{"formula": "Y2TiIr4Ge3", "sg": "P-4m2", "xc": "DFT-r2SCAN", "remark": "metallic, and in good metals electrons carry most of the heat", "B/G": 3.37, "v_l [km/s]": 4.62, "transverse sound velocity [km/s]": 2.13, "average sound velocity [km/s]": 2.40, "characteristic Debye temperature Θ [K]": 274, "minimum lattice thermal conductivity [W/m-K]": 0.72}
{"formula": "MgRh3(SO4)6", "sg": "R3", "xc": "DFT-r2SCAN", "B/G": 1.64, "v_l [km/s]": 5.71, "transverse sound velocity [km/s]": 3.31, "average sound velocity [km/s]": 3.68, "characteristic Debye temperature Θ [K]": 472, "minimum lattice thermal conductivity [W/m-K]": 1.3}
{"formula": "Sr3AlSbO7", "sg": "I4mm", "xc": "DFT-r2SCAN", "B/G": 1.57, "v_l [km/s]": 6.38, "transverse sound velocity [km/s]": 3.74, "average sound velocity [km/s]": 4.15, "characteristic Debye temperature Θ [K]": 524, "minimum lattice thermal conductivity [W/m-K]": 1.4}
{"formula": "La4Ni3Ag", "sg": "Pmm2", "xc": "DFT-r2SCAN", "remark": "metallic, and in good metals electrons carry most of the heat", "B/G": 3.99, "v_l [km/s]": 3.17, "transverse sound velocity [km/s]": 1.38, "average sound velocity [km/s]": 1.55, "characteristic Debye temperature Θ [K]": 160, "minimum lattice thermal conductivity [W/m-K]": 0.39}